DFT results

Within hybrid DFT (HSE06), an O vacancy with added F near the interface of monoclinic HfO2(001) on amorphous SiO2 (2.5 Å into the monoclinic HfO2 from interface 1) (remark: one site in one model) is found to have a net spin moment of the cell at charge +1 of 0.00 μB, a nearest-neighbour distance of the F atom (F–Hf), q = +1 of 2.122 Å and an intrinsic atomic orbital charge, F atom, q = +1 of -0.47 e.